Computed values

Au3Bi (Pmmn), (100) facet, 9.3 Å film
functional: DFT (PBEsol)
remark: doubtful: it includes the strain energy of another functional's geometry
γ_surf: 0.87 J/m^2